* AbA CaC AbA configuration of a WS2/MoS2/WS2 heterostack (bottom → top), site letters run upward, cations lowercase and anions uppercase, layers constrained to equal in-plane lattice constants: r2SCAN+rVV10 (remark: not checked against measurements) interlayer charge transfer (electrons moving from layer 1 up to layer 2) -0.80 ×10¹² cm⁻², interlayer charge transfer (electrons moving from layer 2 up to layer 3) 0.80 ×10¹² cm⁻²
* AbA CaC AbA configuration of a WSe2/MoSe2/WSe2 heterostack (bottom → top), site letters run upward, cations lowercase and anions uppercase, layers constrained to equal in-plane lattice constants: r2SCAN+rVV10 (remark: not checked against measurements) interlayer charge transfer (electrons moving from layer 1 up to layer 2) -0.47 ×10¹² cm⁻², interlayer charge transfer (electrons moving from layer 2 up to layer 3) 0.47 ×10¹² cm⁻²